In-doped 4H-SiC (P6₃mc, 1.3×10²¹ cm⁻³, 2.78% of C sites substituted), periodic array of neutral dopants, site beside 4 Si (hexagonal), at the undoped r2SCAN lattice, site symmetry 3m, no spin-orbit coupling; TASK on r²SCAN geometries (remark: not checked against measurements; another form is close in energy, and other methods may prefer it); computed mean energy of the majority-spin In p level in the gap (above the valence band edge): 1.53 eV; computed bottom of the majority-spin In p level in the gap (above the valence band edge): 0.99 eV; computed top of the majority-spin In p level in the gap (above the valence band edge): 2.22 eV; majority-spin In p gap-state occupancy: 95 %; share on In of the majority-spin In p level in the gap: 32 %